DFT results

With GGA-PBEsol, we obtain for a neutral V_Al center in tetragonal LiAgAl2Se4 [#121] (vs. pure elements, 40 atoms/cell) (remark: doubtful) a ΔE_f of 4.6 eV. Calculations on HP-bismuth oxide [#159] with HSE yield a calculated largest E_g near the Fermi energy of 2.738 eV and a calculated electronic gap between occupied and empty levels of 2.738 eV. In experiments on Bi2O3 (cubic), the band gap is 2.9 eV (300 K, approximate). Calculations on cubic Fr2NiF6 [#225] with GGA-PBEsol yield a unit cell dimension a of 9.005 angstrom. With HSE, we obtain for Rh substituting for Be in BeO [P42/mnm] (1 in 16) a unit cell dimension a of 4.692 angstrom, a c of 2.742 angstrom, an average distance from the dopant site to its 4 nearest neighbors of 2.034 angstrom and a relative change in volume per atom of 6.391 %. With HSE, we obtain for Mo substituting for Ta in TaZnAl2 [P4/mmm] (1 in 8) a DOS within ~0.4 eV of E_F of 0.354 states/eV per atom. With SevenNet-l3i5 (machine-learned potential), we obtain for a Ru_Ir center in cubic MgIrCuAl [#216] (sublattice concentration 1/8) a substitution energy of 0.8 eV. With DFT-LDA, we obtain for a neutral N_i center in orthorhombic IrRh2CoO8 [#65] (vs. pure elements, 24 atoms/cell) (remark: doubtful: it includes the strain energy of another functional's geometry) a ΔE_f of 2.8 eV. With GGA-PBEsol, we obtain for orthorhombic In5P4Sb [#44] a cell volume per atom of 27 A^3/atom.